Computed values

When the conversion of adsorbed Ti(NH2)Cl3 and adsorbed hydrogen into adsorbed Ti(NH2)Cl2 and adsorbed HCl on N/Ti-terminated TiN(100) is calculated with rev-vdW-DF2 (remark: this method missed its lab check; freeing the products takes more than this barrier; only an estimate, as no saddle converged; a reactant or product has no intact minimum), the ETS − EIS, with the reactants adsorbed separately as the initial state is 2.11 eV.